rev-vdW-DF2 predicts that CH2CH2OH adsorbed on Rh(111) precovered with 1.9 (EtCp) per nm² (1.57 nm² cell) has a minimum adsorbate–surface C–Rh distance of 2.09 Å, a minimum adsorbate–surface O–Rh distance of 2.30 Å, a max. C-H bond length (adsorbate) of 1.11 Å, a C–C bond length in the adsorbate of 1.51 Å, a length of the C–O bond in the adsorbed state of 1.46 Å and a length of the O–H bond in the adsorbed state of 0.98 Å.